monoclinic zirconia, complex formed by chlorine on the oxygen site and niobium on the zirconium site, charge +1, spin 1/2, on the O site with 3 Zr at a mean 2.09 Å, about C1 symmetry, nucleus: Zr with 7 O at 2.05 to 2.26 Å, 3.48 Å from the atom with the most spin by PBEsol on HSE06 geometries (remark: hardly checked against measurements for such a metal; the isotropic part is numerically unsure by about 3 MHz; the isotropic part lacks core polarization) -> isotropic ⁹¹Zr hyperfine coupling a -7.13 MHz